{"compound": "SrMg₂P₂", "space_group": "#139", "method": "DFT-HSE06", "average volume per atom [Å^3/atom]": 22.5}
{"compound": "SrIrRhB₂", "space_group": "#22", "system": "1:1 superlattice", "method": "SevenNet-l3i5 (machine-learned potential)", "Debye temperature from elastic constants [K]": 270.6}
{"compound": "HfZrTiRuN4", "space_group": "Pm", "system": "2 + 2 superlattice", "method": "PET-MAD-S 1.6 (machine-learned potential)", "Voigt–Reuss–Hill shear modulus [GPa]": 130.9, "E_Hill [GPa]": 334.6, "Hill-averaged Poisson ratio": 0.278, "aggregate compressional wave velocity VP [km s⁻¹]": 6.792, "transverse wave speed cT in a polycrystalline solid [km s⁻¹]": 3.769, "Debye temperature from elastic constants [K]": 567.4}
{"compound": "HfSSe", "system": "sheet, two layers, parallel, Se over S", "method": "rev-vdW-DF2", "remark": "doubtful", "electron affinity [eV]": 5.19}